Task: estimate the r²SCAN+rVV10 result for NaLi2P (Fm-3m).
Answer: share of the positive part of the expansion at 300 K that modes with a negative Grüneisen parameter cancel, by r2SCAN 0.00 % and product of Young's modulus and the square of r2SCAN's mean linear expansion at 300 K with dispersion forces 78.5 J/(m³ K²)